Computed values

formula	space group	case	method	remark	result
bare a-InGaZnO4	-	C atom (in C5HF6O2; bonded to O and 2 C; one of 2 alike) of reacted hexafluoroacetylacetone (enol) (split into C5HF6O2 (on In and Zn) and H (on O)), adsorbed at a surface density of 0.86 × 10¹⁴ per cm²	r2SCAN ΔSCF on r2SCAN+rVV10 geometries	not checked against measurements; one small patch, and a learned potential made the glass; other products may be lower; less sure, as electrons probably drifted into a level that the hole pulls down	ΔEB(C 1s) vs. C bonded to O and 2 C in Hhfac(g) (heavy-neighbor distances 1.23, 1.43 and 1.54 Å) -1.07 eV; final-state (screening) part of the C 1s shift (relative to C bonded to O and 2 C in gaseous Hhfac, 1.23, 1.43 and 1.54 Å from its heavy neighbours) -1.83 eV
surface reaction BH2OCH(CH2N(CH3)2)(CH3)(ads) → BHOCH(CH2N(CH3)2)(CH3)(ads) + H(ads) on Ni(111)	-	-	r2SCAN+rVV10//rev-vdW-DF2	not checked against measurements	energy of reaction with all species adsorbed separately -0.30 eV
alpha-cristobalite SiO2 (101) surface carrying 4.9 × 10¹⁴ single silanols/cm²	-	band of the O-H stretch of weakly hydrogen-bonded OH bonded to Si (one mode per cell) at the reacting site after the step O-H* + SiMe2(NMe2)2 → O-SiMe(NMe2)2* + CH4, simulation cell of 1.6 nm²	rev-vdW-DF2	such values missed their lab check in r2SCAN+rVV10; the product may have lower forms	harmonic vibrational wavenumber ν̃ 3581 cm-1
cubic Sc2O3	Ia-3	interstitial Na	HSE	a lower state may be missing; the carriers may be the host's own; this method missed its lab check on levels	full width at half maximum of the emission band at 300 K for hole capture at charge 0 0.67 eV
the aqueous conversion of [CoF3(OH)(H2O)2]⁻ (octahedral, singlet) to [CoF3(OH)(H2O)]⁻ (trigonal bipyramidal, quintet)	-	balanced by liquid water	r2SCAN-D4/SMD//B3LYP-D4 with no outer waters	not checked against measurements; a species may have a lower form	standard Gibbs energy change (ΔG°, 25 °C) -27.9 kJ mol⁻¹
SiMe3Cl adsorbed on hydroxylated wurtzite ZnO(0001), with 5.6 bridging OH per nm²	-	coverage 0.92 per nm², reacted: split into SiC3H9 (on O) and Cl (on Zn), 1 Si-Cl bond opened	rev-vdW-DF2//r2SCAN+rVV10	not checked against measurements; the slab has an unscreened polarization field; other products may be lower	energy change on reactive adsorption of the gas-phase molecule (negative if exothermic) -2.54 eV
SiIOH adsorbed on Si-terminated Mo3Si(110)	-	-	r2SCAN+rVV10//rev-vdW-DF2	the same calculation in rev-vdW-DF2 missed its lab check	formation energy referenced to gas-phase H2O, SiH4, HI and H2 -2.73 eV
clean ruthenium (0001) surface	-	reaction HfCl4 → HfCl3* + Cl* at a full inhibitor layer of aniline (bound by aniline → C6H6N* + ½ H2; 1.9 per nm²), supercell area of 1.57 nm²	r2SCAN+rVV10	-	Bader charge on the reacting Hf atom in the transition state 2.18 e; Bader charge on the reacting Cl atom in the transition state -0.59 e
surface-fluorinated β-Ga2O3(010), 11.6 F nm⁻²	-	reaction Ga* + 3 F* + 2 SiI4(g) → Ga vacancy + GaFI2(g) + 2 SiFI3(g) at a top Ga atom (originally bonded to 3 F and 2 O), cell area 1.37 nm²	ωB97M-V//r2SCAN+rVV10	r2SCAN+rVV10 missed its lab check on which materials etch; the surface is metastable, as it has a lower form	energy change of the overall reaction per etched atom 2.56 eV
YAl3N4	Cm	H on N's site, an ordered alloy, on the 2a site with 2 Al + 2 Y neighbours at a mean 1.99 Å	r²SCAN	-	nearest-neighbor H-Al distance (charge state +2) 1.81 Å; off-centre displacement of the H atom at charge +2 0.25 Å; nearest-neighbor H-Al distance (charge state +1) 1.71 Å; off-centre displacement of the H atom at charge +1 0.49 Å; nearest-neighbor H-Al distance (charge state 0) 1.69 Å; off-centre displacement of the H atom at charge 0 1.44 Å
CO2* on N/Ti-terminated TiN(100)	-	-	RPBE//rev-vdW-DF2	the same calculation in rev-vdW-DF2 missed its lab check	ΔE_ads (negative for stable adsorption) -0.04 eV; formation energy relative to H2O(g), CH4(g) and H2(g) 1.97 eV
Cu–Tc pair (neutral atoms, isolated)	-	lowest state found, E(AB) − E(A) − E(B)	scalar-relativistic PBE0	not checked against measurements	interaction energy at a separation of 1.3 Å 29.17 eV; interaction energy at a separation of 1.4 Å 18.53 eV; interaction energy at a separation of 1.5 Å 11.52 eV; interaction energy at a separation of 1.6 Å 6.779 eV; interaction energy at a separation of 1.8 Å 1.553 eV; interaction energy at a separation of 2 Å -0.607 eV
the reaction SiClCH3* → SiCH3* + Cl* on Cu(111)	-	-	r2SCAN+rVV10//rev-vdW-DF2	the same calculation in rev-vdW-DF2 missed its lab check	reaction barrier measured from the adsorbed reactant 0.22 eV
2H-WS2	P63/mmc	interstitial Cu	r2SCAN+rVV10 with HSE06 band edges	a lower state may be missing	most positive thermodynamically stable charge state 1 e; q_min (lowest stable charge state) 0.00 e
clean W(110) compared with amorphous SiO2 with an OH density of 4.1 nm⁻²	-	initial uptake of (cyclopentadienyl)tris(dimethylamido)hafnium after the inhibitor 1-hexyne (100 Pa; a full layer wherever it stays), at 10 Pa precursor	transition-state theory on r2SCAN+rVV10 (no better than guessing on published processes)	this method missed its lab check on sticking probabilities; first steps on ideal surfaces, not a film's selectivity; one patch of a glass that a learned potential made; the slab has a lower form; this approach missed its lab check on selectivity; uptake on W(110) is rough	orders of magnitude by which uptake on W(110) is faster than on SiO2 at 150 °C -63.6; orders of magnitude by which uptake on W(110) is faster than on SiO2 at 250 °C -53.6; orders of magnitude by which uptake on W(110) is faster than on SiO2 at 350 °C -46.7
Ge(NH2)⁺ formation from gaseous GeH(NH2)⁺ by neutral loss of H	-	-	ωB97M-V//ωB97X-D3(BJ)	not checked against measurements	ΔE of dissociation at 0 K 0.97 eV
clean Si(100)-p(2×2) with buckled dimers	-	reaction SiH3Cl → SiH3* + Cl*, supercell area of 1.18 nm²	r2SCAN+rVV10	-	Si-Si separation at the saddle point (bond formed in the reaction) 2.92 Å; dTS(Cl–Si) of the bond formed in the reaction 2.32 Å; dTS(Si–Cl) of the bond cleaved in the reaction 2.23 Å; lower limit on the imaginary-mode wavenumber at the TS 126 cm-1; zero-point energy correction to the transition-state energy relative to the separated reactants 0.01 eV
C	Fd-3m, #227	migration of the S interstitial, path: the lowest for long-range travel, charge 0	GGA-PBEsol	the same calculation in r2SCAN missed its lab check	lowest eigenvalue of the saddle-point elastic dipole tensor relative to the orientation-averaged ground state (positive for lattice expansion) -21.6 eV; middle eigenvalue of ΔP = P_saddle − ⟨P_ground state⟩, with ⟨ ⟩ the average over orientations (positive for lattice expansion) -10.4 eV; largest eigenvalue of ΔPij = Pij(saddle) − ⟨Pij(ground state)⟩ averaged over orientations (positive for lattice expansion) 41.8 eV
Nb4CuSi	P4/mcc, #124	r2SCAN-optimized geometry	r2SCAN + Boltzmann transport with a constant mean free path	this method missed its lab check; the mean Hall coefficient's sign depends on the scattering that is assumed; the bands' parts of the mean Hall coefficient nearly cancel, so unequal scattering could change even its sign; so anisotropic that a polycrystal's value can lie far from the mean	ordinary RH at 295 K (H ∥ a, low-field limit, negative if electron-like) -1.22 ×10⁻¹⁰ m³/C; RH (ordinary, B → 0, B ∥ c, T = 295 K, negative if electron-like) 2.77 ×10⁻¹⁰ m³/C; low-field ordinary Hall constant at 295 K, averaged over field directions (positive if hole-like) 0.108 ×10⁻¹⁰ m³/C
amorphous phase of In-Ga-Zn-O with 5:1:3 cation stoichiometry	-	In atom (with a share of the trapped electrons; neighbours O at 2.16, 2.21, 2.33, 2.34 and 2.46 Å; nearest metal In at 2.84 Å; 3.48 Å from the defect) at interstitial H (charge -1; as a hydroxyl; nearest metals Zn at 2.5 Å, Zn at 2.6 Å, Zn at 2.6 Å, In at 2.9 Å and In at 2.9 Å)	LAK ΔSCF on r2SCAN geometries	not checked against measurements; a learned potential made the glass; metals trap two of the electrons, and in HSE06 such forms are almost never as stable as charge +1; includes a lasting rearrangement of the glass; without the cell's charged background, about 0.2 eV higher per unit of positive charge	EB(In 3d) − ⟨EB(In 3d, defect-free film)⟩ -0.06 eV
the gas-phase dissociative ionization e⁻ + PbBr → Pb + Br⁺ + 2 e⁻	-	-	CCSD(T)//ωB97X-D3(BJ)	not checked against measurements; an atom's spin-orbit lowering may be too small	0 K thermochemical limit for the reaction 14.44 eV
Si-F bond cleavage in Si(SiH3)3-F (cluster model of halogen-etched Si) by aqueous OH⁻	-	no further explicit waters, etchant at 1 mol/L, associative path	LC-ωPBE-D3(BJ)/SMD//B3LYP-D4	this method missed its lab check; no saddle was found, so a constrained structure stands in for it; with so few waters the separated reactants lie too high, so the etchant seems too reactive	Gibbs free energy change at 25 °C from the separated reactants to transition state 1 (Si-O bond-forming step) 24.2 kJ mol⁻¹
Y2O3 glass	-	reaction Y-O + HF → Y-F + H-O of one molecule with one Y-O bond, for one 2.19 Å bond chosen as representative, with 6 O around the Y under attack and 4 Y around the leaving O, at 107°, 110° and 133° to the bond	r2SCAN+rVV10	a learned potential made the glass	computed band gap Eg at Γ of the pristine host (no molecule present) 4.14 eV
clean (001)-oriented monoclinic HfO2 surface	-	F atom (in F5W; bonded to W; one of 2 alike) of reacted WF6 (split into F5OW (with O from the slab, on Hf) and F (on Hf)), adsorbed at a surface density of 0.95 × 10¹⁴ per cm²	PBEsol ΔSCF on r2SCAN+rVV10 geometries	its lab check passed, but had no case like this; the surface is metastable, as it has a lower form; other products may be lower; less sure, as electrons probably drifted into a level that the hole pulls down	F 1s BE (vs. E_vac of the adsorbate-free surface, one-point calibration to experiment) 692.27 eV
aqueous reaction H3PO4 + Si(OH)3(NHSi(OH)3) → Si(OH)3(NH2) + Si(OH)3(OP(O)(OH)2)	-	undissociated species, c = 1 mol/L, pure H2O as implicit solvent only	ωB97M-V/SMD//B3LYP-D4	checked against only a few measurements	Gibbs free energy change for the reaction at 25 °C -34.0 kJ mol⁻¹; ΔE_rxn (electronic) -31.4 kJ mol⁻¹
the reaction Al(CH3CH(CH2)CH3)2I* → Al(CH3CH(CH2)CH3)2* + I* on Al-terminated γ-TiAl(110)	-	-	optB88-vdW//rev-vdW-DF2	this method puts whole depositions too far uphill	energy of reaction with all species adsorbed separately -0.04 eV
a-SiO2/ML-MoS2	-	mean line of the regular O atoms inside the amorphous SiO2 in a stack	HSE06 ΔSCF on HSE06+D3(BJ) geometries	one small model of the interface	core-level O 1s binding energy (from the valence band maximum of monolayer MoS2, calibrated to one measured line) 531.35 eV
gaseous GeCp2	-	name: bis(cyclopentadienyl)germanium	ωB97M-V//ωB97X-D3(BJ)	-	C(2p) character of the hole left by vertical ionisation 98 %; RMS radius of the vertically ionized orbital 2.7 Å
4H-SiC	P63mc, #186	substitutional Mn on the Si site, 4H polytype, charge -2, spin 5/2, on the hexagonal site of Si, about C3v symmetry, nucleus: Mn with 4 C at 2.06 to 2.07 Å, part of the defect and with the most spin	DD-PBE0 on HSE06 geometries	transition-metal guests' couplings missed their lab check; the orbital term is left out, and may be large	⁵⁵Mn isotropic hyperfine coupling constant -70.4 MHz; A_aniso(⁵⁵Mn) (A∥ = A_iso + 2A_aniso) -0.37 MHz
Cl on O's site in a stack of amorphous HfO2 between TiN(001) electrodes with 5.2 more O per nm²	-	2.3 Å from the electrode's outer plane at interface 1, at a site bonded to 1 Hf + 1 Ti, 8.6×10¹³ per cm²	GGA-PBEsol	one site in one model; only its sign was checked against measurements	change in the barrier to electrons at the gate electrode (positive when the effective work function goes up) -0.03 eV
gas-phase reaction Ta(NtBu)(NH2)3 → Ta(NtBu)(NH2)2 + NH2	-	-	ωB97M-V//PBE0-D3(BJ)	not checked against measurements	ΔH_diss(298 K) of the bond 427.1 kJ mol⁻¹; free energy change ΔG for the reaction at 298 K, 1 bar 375 kJ mol⁻¹; free energy change ΔG for the reaction at 500 K, 1 bar 340 kJ mol⁻¹; free energy change ΔG for the reaction at 700 K, 1 bar 307 kJ mol⁻¹
tetragonal GeO2	-	defect pair of substitutional As on the Ge site and the H interstitial, charge 0, atom: O with 1 H at 0.98 Å, 2 Ge at 1.92 Å, 1 As at 2.31 Å and 1 O at 2.44 Å, 1.0 Å from the defect	HSE06 ΔSCF on r2SCAN geometries	such values missed their lab check	O 1s core-level shift relative to the perfect crystal 1.03 eV